Computed values

monoclinic Ag$_7$Al$_3$ (C2/m), (11$\bar{1}$)-oriented surface | r²SCAN | electron work function 4.40 eV
Zr5N2 (C2/c), (31-1) surface | r²SCAN | electron work function 2.95 eV
tetragonal MnIrO$_4$ (I4$_1$md), (100)-oriented surface | r²SCAN | electron work function 6.44 eV
orthorhombic Hf$_2$CuGe$_4$ (Cmcm), (041)-oriented surface | LDA | electron work function 4.94 eV
trigonal Mn$_4$Fe$_2$Ga$_3$ (P$\bar{3}$m1), (11$\bar{2}$0)-oriented surface | r²SCAN | electron work function 4.47 eV
tetragonal Hf$_2$Ni (I4/mcm), (310)-oriented surface, spin polarization neglected | r²SCAN | electron work function 3.76 eV
monoclinic Ca$_4$RhIn (C2/c), (110)-oriented surface | r²SCAN | electron work function 3.29 eV
hexagonal Ta$_2$Fe$_3$Ga (P6$_3$/mmc), (11$\bar{2}$0)-oriented surface | r²SCAN | electron work function 4.25 eV
tetragonal Pa$_2$Os (I4/mcm), (312)-oriented surface | r2SCAN+rVV10 | electron work function 3.63 eV
tetragonal Mg$_7$Au$_2$In (I4/mmm), (103)-oriented surface | r2SCAN+rVV10 | electron work function 3.52 eV
monoclinic Mg$_2$Ag$_5$ (C2/c), (51$\bar{1}$)-oriented surface | r²SCAN | electron work function 4.09 eV
rhombohedral CaPb$_2$RuO$_6$ (R$\bar{3}$), (10$\bar{1}$4)-oriented surface | r²SCAN | electron work function 5.48 eV
monoclinic Pa$_3$Au$_4$Zn$_2$ (C2/m), (40$\bar{1}$)-oriented surface | r2SCAN+rVV10 | electron work function 3.79 eV
MoCr3 (Cmcm), (111) surface | r²SCAN | electron work function 4.13 eV
hexagonal ZrTi$_2$ (P6/mmm), (30$\bar{3}$1)-oriented surface | r²SCAN | electron work function 3.21 eV
tetragonal LaMg$_6$Sn$_2$ (P4/mmm), (103)-oriented surface | r²SCAN | electron work function 3.64 eV
NbRhSi (Pnma), (001) surface | r²SCAN | electron work function 4.03 eV
hexagonal Ti$_5$BSb$_3$ (P6$_3$/mcm), (21$\bar{3}$0)-oriented surface | r²SCAN | electron work function 4.28 eV
Ta2GeC (P63/mmc), (10-12) surface | r²SCAN | electron work function 4.02 eV
hexagonal Co$_3$Ni (P6$_3$/mmc), (30$\bar{3}$1)-oriented surface | r²SCAN | electron work function 4.75 eV
Zr3PdC (Cmcm), (011) surface | r²SCAN | electron work function 3.64 eV
monoclinic Ti$_8$C$_2$N$_3$ (C2/m), (221)-oriented surface | r²SCAN | electron work function 3.64 eV
tetragonal Ti$_2$Si (I4/mcm), (101)-oriented surface | r²SCAN | electron work function 3.57 eV
cubic Ti$_2$NbSn (Fm$\bar{3}$m), (111)-oriented surface | r²SCAN | electron work function 4.16 eV
tetragonal ScAsS (P4/nmm), (110)-oriented surface | r2SCAN+rVV10 | electron work function 4.51 eV
trigonal TbAlSi$_2$ (P$\bar{3}$m1), (10$\bar{1}$2)-oriented surface | r²SCAN | electron work function 3.70 eV
tetragonal Ti$_2$GeH (I4/mcm), (101)-oriented surface | r²SCAN | electron work function 3.63 eV
tetragonal SmNiSb$_2$ (P4/nmm), (201)-oriented surface, spin polarization neglected | r²SCAN | electron work function 4.41 eV
RuAs (Pnma), (013) surface | r²SCAN | electron work function 5.00 eV
orthorhombic Sm$_3$Mg$_4$Ga$_4$ (Immm), (121)-oriented surface | r²SCAN | electron work function 3.83 eV
rhombohedral In$_2$BiTe (R$\bar{3}$m), (10$\bar{1}$4)-oriented surface | r2SCAN+rVV10 | electron work function 4.35 eV
trigonal Y$_3$Cu$_2$Ga (P$\bar{3}$m1), (01$\bar{1}$4)-oriented surface | r²SCAN | electron work function 3.47 eV